Computed values

DFT (r2SCAN) predicts that IrRhNbTi (I-4m2) has a Ti-site V_zz of 0.43 ×10²¹ V/m², a titanium electric field gradient (EFG) asymmetry parameter of 0.00, a Ti quadrupolar coupling constant C_Q (absolute value) of 2.58 MHz, a position of the highest-frequency peak in the titanium NQR spectrum of 0.552 MHz, a Nb-site V_zz of -1.03 ×10²¹ V/m² and a niobium electric field gradient (EFG) asymmetry parameter of 0.00. DFT (r2SCAN) predicts that ZnNiMn (Imm2) has a Mn-site V_zz of -0.55 ×10²¹ V/m², a manganese electric field gradient (EFG) asymmetry parameter of 0.14, a Mn quadrupolar coupling constant C_Q (absolute value) of 4.42 MHz, a position of the highest-frequency peak in the manganese NQR spectrum of 1.32 MHz, a Ni-site V_zz of -2.69 ×10²¹ V/m² and a nickel electric field gradient (EFG) asymmetry parameter of 0.78. r²SCAN+U gives CrAgO2F2 (P21/m) an Ag-site V_zz of 4.25 ×10²¹ V/m², a silver electric field gradient (EFG) asymmetry parameter of 0.24, a Cr-site V_zz of -3.61 ×10²¹ V/m², a chromium electric field gradient (EFG) asymmetry parameter of 0.23, a Cr quadrupolar coupling constant C_Q (absolute value) of 13.1 MHz and a position of the highest-frequency peak in the chromium NQR spectrum of 6.61 MHz. DFT (r2SCAN) predicts that La3RhGe2 (Pnma) has a Rh-site V_zz of 22.2 ×10²¹ V/m² and a rhodium electric field gradient (EFG) asymmetry parameter of 0.21. DFT (r2SCAN) predicts that SrRh2Al8 (Pbam) has a Sr-site V_zz of -4.07 ×10²¹ V/m², a strontium electric field gradient (EFG) asymmetry parameter of 0.40, a Sr quadrupolar coupling constant C_Q (absolute value) of 30.0 MHz and a position of the highest-frequency peak in the strontium NQR spectrum of 4.94 MHz. DFT (r2SCAN) predicts that AlAg3Ba4 (Pmm2) has an Al-site V_zz of -1.40 ×10²¹ V/m², an aluminum electric field gradient (EFG) asymmetry parameter of 0.95, an Al quadrupolar coupling constant C_Q (absolute value) of 4.97 MHz and a position of the highest-frequency peak in the aluminum NQR spectrum of 1.33 MHz. DFT (r2SCAN) gives Ag2HgHF6 (Pc) a H-site V_zz of 1.72 ×10²¹ V/m², a hydrogen electric field gradient (EFG) asymmetry parameter of 0.04, a H quadrupolar coupling constant C_Q (absolute value) of 0.119 MHz and a position of the highest-frequency peak in the hydrogen NQR spectrum of 0.090 MHz. r²SCAN+rVV10 predicts that Ti2SbS6 (C2/m) has a Ti-site V_zz of -1.54 ×10²¹ V/m², a titanium electric field gradient (EFG) asymmetry parameter of 0.04, a Ti quadrupolar coupling constant C_Q (absolute value) of 9.22 MHz, a position of the highest-frequency peak in the titanium NQR spectrum of 1.98 MHz, a Sb-site V_zz of 2.37 ×10²¹ V/m² and an antimony electric field gradient (EFG) asymmetry parameter of 0.32. DFT (r2SCAN) predicts that Bi3AgZr5 (P63/mcm) has an Ag-site V_zz of -1.38 ×10²¹ V/m², a silver electric field gradient (EFG) asymmetry parameter of 0.00, a Bi-site V_zz of 6.49 ×10²¹ V/m², a bismuth electric field gradient (EFG) asymmetry parameter of 0.15, a Bi quadrupolar coupling constant C_Q (absolute value) of 66.2 MHz and a position of the highest-frequency peak in the bismuth NQR spectrum of 11.0 MHz. DFT (r2SCAN) predicts that LaNiRhSbP (P4/nmm) has a La-site V_zz of -1.97 ×10²¹ V/m², a lanthanum electric field gradient (EFG) asymmetry parameter of 0.00, a La quadrupolar coupling constant C_Q (absolute value) of 9.80 MHz, a position of the highest-frequency peak in the lanthanum NQR spectrum of 2.10 MHz, a Ni-site V_zz of -0.63 ×10²¹ V/m² and a nickel electric field gradient (EFG) asymmetry parameter of 0.00. DFT (r2SCAN) predicts that Cu2Ag5Zn4 (C2/m) has a Cu-site V_zz of -1.58 ×10²¹ V/m², a copper electric field gradient (EFG) asymmetry parameter of 0.41, a Cu quadrupolar coupling constant C_Q (absolute value) of 8.43 MHz and a position of the highest-frequency peak in the copper NQR spectrum of 4.33 MHz. DFT (r2SCAN) predicts that HfMnSr2S5 (Cmc21) has a Mn-site V_zz of 5.73 ×10²¹ V/m², a manganese electric field gradient (EFG) asymmetry parameter of 0.65, a Mn quadrupolar coupling constant C_Q (absolute value) of 45.7 MHz, a position of the highest-frequency peak in the manganese NQR spectrum of 12.8 MHz, a Hf-site V_zz of -16.7 ×10²¹ V/m² and a hafnium electric field gradient (EFG) asymmetry parameter of 0.52.